Computed values

| compound | case | method | remark | E_segr from a like site at 4.3 Å depth to this site (negative if exothermic) [eV] |
|---|---|---|---|---|
| single C-for-Ni substitution 1.4 Å under the terminating Al plane of NiAl(100) | C relaxes off the site | rev-vdW-DF2 | this method missed its lab check on pure metals; reference state: run without spin, though it may be magnetic | -2.46 |